Within r2SCAN+rVV10, the band of the umbrella of CH3 bonded to Si (12 modes per cell) on α-cristobalite SiO2(101) surface with 2.4 trimethylsiloxy and 2.4 OH groups per nm² (1.6 nm² per periodic cell) (remark: such values missed their lab check in r2SCAN+rVV10; one of several forms of this termination) is found to have a harmonic wavenumber (intensity-weighted mean) of 1264 cm-1 and a harmonic wavenumber with D in place of H of 1007 cm-1.
The band of the bend of SiH bonded to two Cl and Si (the higher in wavenumber of 2 such; one mode per cell) at the reacting site after the step SiH2Cl2(g) → SiHCl2* + H* (at the two atoms of one dimer (bare Si and bare Si)) on pristine Si(001)(2×1) (2.4 nm² per periodic cell) was studied in rev-vdW-DF2 (remark: the product may have lower forms), where its harmonic wavenumber equals 745 cm-1.